r²SCAN+rVV10 predicts that vacancy-compensated Y-doped Hf0.5Zr0.5O2 in the antipolar Pbca structure, 6.25% Y on cation sites, 1.56% V_O on O sites (epitaxial constraint: polar phase (111), biaxial strain -2%, orientation of lowest energy for this phase, 1 SQS, Hf15Zr15Y2O63) has an average effective coordination number of Y of 6.4, a mean bond distance of Y to its bonded neighbours of 2.236 angstrom, an average effective coordination number of Hf of 6.8, a mean bond distance of Hf to its bonded neighbours of 2.119 angstrom, an average effective coordination number of Zr of 6.7 and a mean bond distance of Zr to its bonded neighbours of 2.132 angstrom.